Simulation summary

Formula	Space group	Case	Method	Remark	Surface energy [J/m²]
AcZnPO	P4/nmm, tetragonal	(100) facet, 14.3 Å film	mBEEF	doubtful: it includes the strain energy of another functional's geometry	0.81
Mg3WN3	Cmcm	(001) surface, 6.6 Å film	PBEsol	-	1.09
Mg2Sc2Ag3	R-3m	(0001) surface, 14.2 Å film	r2SCAN	-	0.83
CaNi4Si2	I4/mcm, tetragonal	(101) facet, 5.1 Å film	r2SCAN	doubtful: the cells may differ in a second way, such as a distortion that only some of them made, so their differences needn't come from the stated change	1.54
Ta4Nb5	P-3m1	(10-10) surface, 4.0 Å film	PET-OMat-S (machine-learned potential)	-	2.29
NbIr	P4/mmm, tetragonal	(101) facet, 11.4 Å film	PBEsol	doubtful: the cells may differ in a second way, such as a distortion that only some of them made, so their differences needn't come from the stated change	2.50
CsPo	P6_3/mmc, hexagonal	(11-20) facet, 12.4 Å film	r2SCAN+rVV10	doubtful: it includes the strain energy of another functional's geometry	0.29
TiTaW2	F-43m	(110) surface, 11.2 Å film	N12	doubtful: it includes the strain energy of another functional's geometry	2.82
Pt2ZnGa2	P4/mbm	(100) surface, 6.9 Å film	r2SCAN	-	1.49
Ti3Rh2Pd	P4/mmm, tetragonal	(110) facet, 6.1 Å film	HSE06	doubtful: it includes the strain energy of another functional's geometry	1.82
Fe2ZnAl	I-4m2, tetragonal	(100) facet, 3.6 Å film	r2SCAN+rVV10	-	2.10
Nb4W3Mo2	P-3m1	(10-10) surface, 15.6 Å film	HSE06	doubtful: it includes the strain energy of another functional's geometry	3.37
PtS2	Fd-3m, cubic	(001) facet, 5.0 Å film	TPSS	doubtful: it includes the strain energy of another functional's geometry	0.70
HfNbTi2C4	Cm, monoclinic	(010) facet, 4.7 Å film	GAM	doubtful: it includes the strain energy of another functional's geometry	3.27
Mo4C3	R3m, rhombohedral	(11-20) facet, 7.5 Å film	PBEsol	-	2.96
BaPd2Ag4	I4/mmm, tetragonal	(100) facet, 7.0 Å film	r2SCAN+SOC	doubtful: it includes the strain energy of another functional's geometry	0.82